First-principles data

When Al6AsNSb4 (C2) is calculated with GGA-PBEsol, the density of states within about 0.4 eV of the Fermi level is 0.184 states/eV per atom.
We ran HSE on the (110) surface of Ca2ZnGa6 (C2/m) (10.1 Å film) (remark: doubtful: the cells may differ in a second way, such as a distortion that only some of them made, so their differences needn't come from the stated change) and found that its work function is 3.2 eV.
When BiGa2Sn2 (I4/mmm) is calculated with MACE-MPA-0 (machine-learned potential), the volume is 26 Å³/atom.
When As substituting for N in MgGeN2 (I-42d) (1 in 20) is calculated with WC (remark: doubtful: it includes the strain energy of another functional's geometry), the substitution energy is 3.1 eV.
When Ga19N9P12Pb2 (P1) (dopants on nearby sites) is calculated with GGA-PBEsol (remark: doubtful: the cells may differ in a second way, such as a distortion that only some of them made, so their differences needn't come from the stated change), the interaction energy of the pair (negative for attraction) is -2.636 eV.
When a (010) film of Mo5TiV6 (t_film ≈ 13 Å, surface ∥ parent {110}_cubic) is calculated with HSE, the work function is 4.8 eV.
When beta-strontium orthosilicate is calculated with r2SCAN+D3(BJ) (remark: doubtful: it includes the strain energy of another functional's geometry), the formation energy is -3.4 eV/atom. Experimentally, it has a formation enthalpy of -2329 kJ/mol (monoclinic).
We ran PBEsol+DMFT on a sheet of Hf3S10V2 (C2/m) (number of layers: 1) and found that its largest lasting moment of a d shell in the paramagnet is 0.836 μB, its largest instantaneous moment of a d shell is 1.887 μB and its mass enhancement of the quasiparticles is 1.673.